First-principles data

Calculations on CoMnO₃ (R3̄) (under biaxial strain of +1.6% in the (0001) plane) with LDA (VWN) (remark: not the ground state) yield a net moment of 1.11 μB per atom. Experimentally, unstrained CoMnO3 (ilmenite, R-3) has a saturation moment per atom of 0.14 μB (approximate, per formula unit).
Calculations on GeSi5C2 (R3m) with DFT (PBEsol) yield a volume of 14.4 Å³ per atom.
Calculations on In3Al3P4As2 (Cm) with DFT (PBEsol) yield a hole mass (harmonic mean over directions) of 0.184 m_e.
With HSE06@PBE, we obtain for ordered ZnSn₀.₂₅Ge₀.₂₅Si₀.₅N₂ (P1) (under biaxial strain of -2% in the (001) plane) a calculated band gap of 3.48 eV.
With DFT (PBEsol), we obtain for Mg₄MnO₅ (I4/mmm) a volume of 9.6 Å³ per atom.
With PET-OMat-S (machine-learned potential), we obtain for ordered Zr₀.₅Ti₀.₅Ge (Amm2) a volume of 17.8 Å³ per atom.
Calculations on HInO₂ (Pmn2₁) with DFT-LDA yield an energy of formation of -1.76 eV per atom.
With DFT (PBEsol), we obtain for half-Heusler ScNiSb (F-43m) a calculated smallest direct gap of 1.300 eV.
With PET-OMAD-S (machine-learned potential), we obtain for wurtzite AlSb (P63mc) a shear modulus (Hill average) of 26.80 GPa, a Young's modulus (Hill average) of 68.67 GPa, an elastic constant C11 of 89.39 GPa, an elastic constant C12 of 35.98 GPa, an elastic constant C13 of 28.92 GPa and an elastic constant C33 of 104.4 GPa. As measured, AlSb (F-43m) has a Young's modulus of 83 GPa (polycrystal, 298 K). As measured, AlSb (zincblende, F-43m) has a shear modulus of 31.1 GPa (isotropic polycrystal average).
Calculations on Ta2Nb2MoC5 (R-3m) (+1% biaxial strain in the (0001) plane) with PET-MAD-S 1.6 (machine-learned potential) yield an energy relative to the unstrained cell of 2.332 meV/atom and a mean in-plane stress, positive in tension of 3.542 GPa.
Calculations on YSc7N8 (P2/m) (-4.5% biaxial strain in the (001) plane) with DFT (PBEsol) yield a volume of 10.7 Å³ per atom.
Calculations on RhCo₄Ni (Cm) (under biaxial strain of +1% in the (001) plane) with PET-OMat-S (machine-learned potential) yield a volume of 11.6 Å³ per atom.
Calculations on CoPd2Ni (Cmmm) with PET-OMat-S (machine-learned potential) yield a shear modulus (Hill average) of 75.27 GPa, a Young's modulus (Hill average) of 193.7 GPa, a Poisson's ratio (Hill average) of 0.286, a longitudinal speed of sound in a polycrystal of 4.921 km/s, a transverse speed of sound in a polycrystal of 2.693 km/s and an elastic Debye temperature of 378.1 K.
With PBE0, we obtain for ordered CuIn₀.₅Ga₀.₅O₂ (P3̄m1) (under biaxial strain of -2.4% in the (0001) plane) a calculated band gap of 2.50 eV.
Calculations on AlTaO₄ (Cmmm) (P = 9 GPa) with GW (G0W0@PBE) yield a calculated band gap of 3.56 eV.
With DFT (PBEsol), we obtain for HfZrNb2O8 (Pm) (-0.75% uniaxial strain along [001]) a lattice constant a of 5.356 Å, a lattice constant b of 3.289 Å, a lattice constant c of 7.750 Å, a density of 7.414 g/cm³, a mean distance to the nearest neighbour of 2.063 Å and a shortest distance from Nb to its first shell of neighbours of 2.042 Å.